{"formula": "a-InGaZnO4 at a low density of 5.53 g/cm³", "case": "O atom (bonded to 1 In, 1 Ga and 1 Zn; 1.62 Å from the defect) at interstitial H (charge -1; as a hydroxyl; nearest metals Ga at 2.3 Å, Zn at 2.6 Å, In at 2.8 Å, In at 2.8 Å and Zn at 2.9 Å)", "xc": "r2SCAN meta-GGA", "remark": "not checked against measurements; a learned potential made the glass; it may ionize in a larger cell; metals trap two of the electrons, and in HSE06 such forms are almost never as stable as charge +1; includes a lasting rearrangement of the glass; without the cell's charged background, about 0.2 eV higher per unit of positive charge; with the core hole its sign may differ", "O 1s binding energy shift in the initial-state approximation, relative to the O mean in the pristine film [eV]": -0.17, "initial-state O 1s core-level shift (CLS) from the same atom's binding energy in the pristine structure [eV]": 0.12}
{"formula": "indium gallium oxide (amorphous, 1 In per 1 Ga)", "case": "O atom (bonded to 1 In and 2 Ga; 3.62 Å from the defect) at an O vacancy holding one H (charge -1; as H on metal; the missing O was bonded to 1 In and 2 Ga; nearest metals In at 1.5 Å, Ga at 1.7 Å, Ga at 2.7 Å, Ga at 3.5 Å and In at 3.7 Å)", "xc": "r2SCAN meta-GGA", "remark": "not checked against measurements; a learned potential made the glass; metals trap two of the electrons, and in HSE06 such forms are almost never as stable as charge +1; without the cell's charged background, about 0.2 eV higher per unit of positive charge; with the core hole its sign may differ", "O 1s binding energy shift in the initial-state approximation, relative to the O mean in the pristine film [eV]": 0.31, "initial-state O 1s core-level shift (CLS) from the same atom's binding energy in the pristine structure [eV]": -0.11}
{"formula": "amorphous InGaZnO_x (In/Ga/Zn molar ratio 3/1/1)", "case": "O atom (bonded to 2 In, 1 Ga and 1 Zn; 3.99 Å from the defect) at an O vacancy holding one H (charge +1; as H on metal; the missing O was bonded to 1 In and 3 Zn; nearest metals Zn at 2.0 Å, Zn at 2.1 Å, Zn at 2.4 Å, In at 2.5 Å and In at 3.0 Å)", "xc": "r2SCAN meta-GGA", "remark": "not checked against measurements; a learned potential made the glass; without the cell's charged background, about 0.2 eV higher per unit of positive charge; with the core hole its sign may differ", "O 1s binding energy shift in the initial-state approximation, relative to the O mean in the pristine film [eV]": 0.68, "initial-state O 1s core-level shift (CLS) from the same atom's binding energy in the pristine structure [eV]": 0.50}
{"formula": "amorphous In-Ga-Zn oxide (In:Ga:Zn = 2:2:1)", "case": "O atom (bonded to 3 In and 1 Ga; 3.91 Å from the defect) at interstitial H (charge +1; as a hydroxyl; nearest metals In at 2.6 Å, In at 2.8 Å, In at 2.9 Å, In at 3.0 Å and Ga at 3.1 Å)", "xc": "r2SCAN meta-GGA", "remark": "not checked against measurements; a learned potential made the glass; without the cell's charged background, about 0.2 eV higher per unit of positive charge; with the core hole its sign may differ", "O 1s binding energy shift in the initial-state approximation, relative to the O mean in the pristine film [eV]": 0.07, "initial-state O 1s core-level shift (CLS) from the same atom's binding energy in the pristine structure [eV]": 0.06}
{"formula": "amorphous In-Ga-Zn oxide (In:Ga:Zn = 3:1:2)", "case": "O atom (bonded to 2 In and 2 Zn; 2.89 Å from the defect) at interstitial H (charge -1; as H on metal; nearest metals Zn at 1.6 Å, In at 2.1 Å, Zn at 2.6 Å, Zn at 2.7 Å and Zn at 3.1 Å)", "xc": "r2SCAN meta-GGA", "remark": "not checked against measurements; a learned potential made the glass; usually not the lowest form at this charge; without the cell's charged background, about 0.2 eV higher per unit of positive charge; with the core hole its sign may differ", "O 1s binding energy shift in the initial-state approximation, relative to the O mean in the pristine film [eV]": -0.21, "initial-state O 1s core-level shift (CLS) from the same atom's binding energy in the pristine structure [eV]": 0.10}
{"formula": "indium gallium oxide (amorphous, 3 In per 1 Ga)", "case": "O atom (bonded to 3 In; 3.07 Å from the defect) (the lower in shift of 2 such) at interstitial H (charge -1; as H on metal; nearest metals In at 1.9 Å, In at 2.0 Å, Ga at 3.0 Å, In at 3.1 Å and In at 3.4 Å)", "xc": "r2SCAN meta-GGA", "remark": "not checked against measurements; a learned potential made the glass; usually not the lowest form at this charge; includes a lasting rearrangement of the glass; without the cell's charged background, about 0.2 eV higher per unit of positive charge; with the core hole its sign may differ", "O 1s binding energy shift in the initial-state approximation, relative to the O mean in the pristine film [eV]": -0.35, "initial-state O 1s core-level shift (CLS) from the same atom's binding energy in the pristine structure [eV]": -0.03}
{"formula": "amorphous InGaZnO_x (In/Ga/Zn molar ratio 1/3/2)", "case": "O atom (bonded to 3 Ga; to 1 In and 2 Ga without the defect; 3.34 Å from the defect) at an O vacancy (charge 0; the missing O was bonded to 3 In and 1 Ga; nearest metals Ga at 1.7 Å, In at 2.2 Å, In at 2.5 Å, In at 2.6 Å and Zn at 3.1 Å)", "xc": "r2SCAN meta-GGA", "remark": "not checked against measurements; a learned potential made the glass; with the core hole its sign may differ", "O 1s binding energy shift in the initial-state approximation, relative to the O mean in the pristine film [eV]": -0.11, "initial-state O 1s core-level shift (CLS) from the same atom's binding energy in the pristine structure [eV]": -0.11}
{"formula": "amorphous Ga-Zn oxide (Ga:Zn = 1:2)", "case": "O atom (bonded to 4 Zn; 3.81 Å from the defect) at interstitial H (charge -1; as a hydroxyl; nearest metals Ga at 2.3 Å, Zn at 2.4 Å, Ga at 2.7 Å, Ga at 2.8 Å and Zn at 2.9 Å)", "xc": "r2SCAN meta-GGA", "remark": "not checked against measurements; a learned potential made the glass; metals trap two of the electrons, and in HSE06 such forms are almost never as stable as charge +1; without the cell's charged background, about 0.2 eV higher per unit of positive charge; with the core hole its sign may differ", "O 1s binding energy shift in the initial-state approximation, relative to the O mean in the pristine film [eV]": 0.41, "initial-state O 1s core-level shift (CLS) from the same atom's binding energy in the pristine structure [eV]": 0.28}
{"formula": "In2O3 in the amorphous state", "case": "O atom (bonded to 3 In; 3.83 Å from the defect) at interstitial H (charge -1; as a hydroxyl; nearest metals In at 2.6 Å, In at 2.7 Å, In at 2.8 Å, In at 2.8 Å and In at 3.1 Å)", "xc": "r2SCAN meta-GGA", "remark": "not checked against measurements; a learned potential made the glass; it may ionize in a larger cell; metals trap two of the electrons, and in HSE06 such forms are almost never as stable as charge +1; includes a lasting rearrangement of the glass; without the cell's charged background, about 0.2 eV higher per unit of positive charge; with the core hole its sign may differ", "O 1s binding energy shift in the initial-state approximation, relative to the O mean in the pristine film [eV]": -0.45, "initial-state O 1s core-level shift (CLS) from the same atom's binding energy in the pristine structure [eV]": -0.35}
{"formula": "amorphous In-Ga-Zn oxide (In:Ga:Zn = 1:3:6)", "case": "O atom (bonded to 1 Ga and 2 Zn; 2.78 Å from the defect) at interstitial H (charge +1; as a hydroxyl; nearest metals Zn at 2.5 Å, Zn at 2.7 Å, In at 2.7 Å, Zn at 2.7 Å and Ga at 2.8 Å)", "xc": "r2SCAN meta-GGA", "remark": "not checked against measurements; a learned potential made the glass; includes a lasting rearrangement of the glass; without the cell's charged background, about 0.2 eV higher per unit of positive charge; with the core hole its sign may differ", "O 1s binding energy shift in the initial-state approximation, relative to the O mean in the pristine film [eV]": -0.07, "initial-state O 1s core-level shift (CLS) from the same atom's binding energy in the pristine structure [eV]": 0.08}
{"formula": "amorphous In-Ga-Zn oxide (In:Ga:Zn = 1:2:1)", "case": "O atom (bonded to 1 In and 2 Ga; 3.31 Å from the defect) at an O vacancy holding one H (charge +1; as H on metal; the missing O was bonded to 1 In, 1 Ga and 1 Zn; nearest metals Ga at 1.7 Å, Zn at 1.9 Å, In at 2.9 Å, Zn at 3.5 Å and Ga at 3.5 Å)", "xc": "r2SCAN meta-GGA", "remark": "not checked against measurements; a learned potential made the glass; includes a lasting rearrangement of the glass; without the cell's charged background, about 0.2 eV higher per unit of positive charge; with the core hole its sign may differ", "O 1s binding energy shift in the initial-state approximation, relative to the O mean in the pristine film [eV]": -0.20, "initial-state O 1s core-level shift (CLS) from the same atom's binding energy in the pristine structure [eV]": -0.13}
{"formula": "amorphous InGaZnO_x (In/Ga/Zn molar ratio 2/1/2)", "case": "O atom (bonded to 1 In, 1 Ga and 1 Zn; 2.77 Å from the defect) at an O vacancy holding one H (charge +1; as H on metal; the missing O was bonded to 2 In, 1 Ga and 1 Zn; nearest metals Zn at 1.9 Å, In at 2.2 Å, Ga at 2.4 Å, In at 2.6 Å and Zn at 3.1 Å)", "xc": "r2SCAN meta-GGA", "remark": "not checked against measurements; a learned potential made the glass; without the cell's charged background, about 0.2 eV higher per unit of positive charge; with the core hole its sign may differ", "O 1s binding energy shift in the initial-state approximation, relative to the O mean in the pristine film [eV]": -0.07, "initial-state O 1s core-level shift (CLS) from the same atom's binding energy in the pristine structure [eV]": 0.26}
{"formula": "amorphous InGaZnO_x (In/Ga/Zn molar ratio 5/1/6)", "case": "O atom (bonded to 1 In and 2 Zn; 3.02 Å from the defect) at an O vacancy (charge 0; the missing O was bonded to 1 In, 1 Ga and 1 Zn; nearest metals Ga at 1.5 Å, Zn at 1.7 Å, In at 2.4 Å, Zn at 3.2 Å and In at 3.7 Å)", "xc": "r2SCAN meta-GGA", "remark": "not checked against measurements; a learned potential made the glass; with the core hole its sign may differ", "O 1s binding energy shift in the initial-state approximation, relative to the O mean in the pristine film [eV]": -0.09, "initial-state O 1s core-level shift (CLS) from the same atom's binding energy in the pristine structure [eV]": -0.16}
{"formula": "amorphous In-Zn oxide (In:Zn = 1:1)", "case": "O atom (bonded to 1 In and 3 Zn; 3.57 Å from the defect) at interstitial H (charge +1; as a hydroxyl; nearest metals Zn at 2.3 Å, Zn at 2.5 Å, In at 2.6 Å, Zn at 2.9 Å and In at 2.9 Å)", "xc": "r2SCAN meta-GGA", "remark": "not checked against measurements; a learned potential made the glass; without the cell's charged background, about 0.2 eV higher per unit of positive charge; with the core hole its sign may differ", "O 1s binding energy shift in the initial-state approximation, relative to the O mean in the pristine film [eV]": 0.18, "initial-state O 1s core-level shift (CLS) from the same atom's binding energy in the pristine structure [eV]": 0.12}
{"formula": "amorphous InGaZnO_x (In/Ga/Zn molar ratio 3/2/1)", "case": "O atom (bonded to 3 In and 1 Ga; 2.63 Å from the defect) at an O vacancy holding one H (charge -1; as H on metal; the missing O was bonded to 2 In and 2 Ga; nearest metals In at 2.0 Å, In at 2.3 Å, Ga at 2.3 Å, Ga at 2.3 Å and In at 2.9 Å)", "xc": "r2SCAN meta-GGA", "remark": "not checked against measurements; a learned potential made the glass; it may ionize in a larger cell; metals trap two of the electrons, and in HSE06 such forms are almost never as stable as charge +1; without the cell's charged background, about 0.2 eV higher per unit of positive charge; with the core hole its sign may differ", "O 1s binding energy shift in the initial-state approximation, relative to the O mean in the pristine film [eV]": 0.01, "initial-state O 1s core-level shift (CLS) from the same atom's binding energy in the pristine structure [eV]": -0.06}
{"formula": "amorphous InGaZnO_x (In/Ga/Zn molar ratio 10/1/1)", "case": "O atom (bonded to 3 In; 2.53 Å from the defect) at an O vacancy holding two H (charge +2; as one H on metal and a hydroxyl; the missing O was bonded to 3 In; nearest metals In at 1.8 Å, In at 2.3 Å, In at 2.3 Å, In at 3.2 Å and In at 3.6 Å)", "xc": "r2SCAN meta-GGA", "remark": "not checked against measurements; a learned potential made the glass; without the cell's charged background, about 0.2 eV higher per unit of positive charge; with the core hole its sign may differ", "O 1s binding energy shift in the initial-state approximation, relative to the O mean in the pristine film [eV]": 0.48, "initial-state O 1s core-level shift (CLS) from the same atom's binding energy in the pristine structure [eV]": 0.23}
{"formula": "amorphous InGaZnO_x (In/Ga/Zn molar ratio 4/1/1)", "case": "O atom (bonded to 1 In and 3 Zn; 2.83 Å from the defect) at interstitial H (charge -1; as H on metal; nearest metals In at 1.8 Å, Zn at 2.1 Å, In at 2.6 Å, Zn at 2.8 Å and In at 3.0 Å)", "xc": "r2SCAN meta-GGA", "remark": "not checked against measurements; a learned potential made the glass; usually not the lowest form at this charge; without the cell's charged background, about 0.2 eV higher per unit of positive charge; with the core hole its sign may differ", "O 1s binding energy shift in the initial-state approximation, relative to the O mean in the pristine film [eV]": 0.19, "initial-state O 1s core-level shift (CLS) from the same atom's binding energy in the pristine structure [eV]": -0.25}
{"formula": "amorphous In-Ga-Zn oxide (In:Ga:Zn = 1:1:4)", "case": "O atom (bonded to 1 Ga and 2 Zn; 3.62 Å from the defect) at interstitial H (charge +1; as a hydroxyl; nearest metals Ga at 2.5 Å, Zn at 2.5 Å, Zn at 2.5 Å, Zn at 2.6 Å and Zn at 2.9 Å)", "xc": "r2SCAN meta-GGA", "remark": "not checked against measurements; a learned potential made the glass; without the cell's charged background, about 0.2 eV higher per unit of positive charge; with the core hole its sign may differ", "O 1s binding energy shift in the initial-state approximation, relative to the O mean in the pristine film [eV]": -0.01, "initial-state O 1s core-level shift (CLS) from the same atom's binding energy in the pristine structure [eV]": 0.29}
{"formula": "gallium zinc oxide (amorphous, 2 Ga per 1 Zn)", "case": "O atom (bonded to 2 Ga and 1 Zn; 3.36 Å from the defect) at an O vacancy (charge +2; the missing O was bonded to 3 Ga; nearest metals Ga at 2.4 Å, Ga at 2.5 Å, Ga at 2.6 Å, Ga at 2.8 Å and Zn at 3.0 Å)", "xc": "r2SCAN meta-GGA", "remark": "not checked against measurements; a learned potential made the glass; includes a lasting rearrangement of the glass; without the cell's charged background, about 0.2 eV higher per unit of positive charge; with the core hole its sign may differ", "O 1s binding energy shift in the initial-state approximation, relative to the O mean in the pristine film [eV]": 0.31, "initial-state O 1s core-level shift (CLS) from the same atom's binding energy in the pristine structure [eV]": 0.10}
{"formula": "indium zinc oxide (amorphous, 1 In per 3 Zn)", "case": "O atom (neighbours Zn at 1.96 Å (which has 4 O), In at 2.18 Å (6 O), In at 2.26 Å (6 O), In at 2.38 Å (6 O); 3.27 Å from the defect) at an O vacancy (charge 0; the missing O was bonded to 1 In and 3 Zn; nearest metals Zn at 1.8 Å, Zn at 1.8 Å, Zn at 1.8 Å, In at 2.2 Å and Zn at 3.1 Å)", "xc": "r2SCAN meta-GGA", "remark": "not checked against measurements; a learned potential made the glass; includes a lasting rearrangement of the glass; with the core hole its sign may differ", "O 1s binding energy shift in the initial-state approximation, relative to the O mean in the pristine film [eV]": -0.37, "initial-state O 1s core-level shift (CLS) from the same atom's binding energy in the pristine structure [eV]": -0.42}